| formula | functional | N-Si bond length of the adsorbed species [Å] | largest Si-H bond length inside the adsorbate [Å] |
|---|---|---|---|
| SiH2N(C(CH3)(NCH3))(CH3) adsorbed on Si-terminated MnP-type RhSi(011) (axes b < a < c) | rev-vdW-DF2 | 1.84 | 1.77 |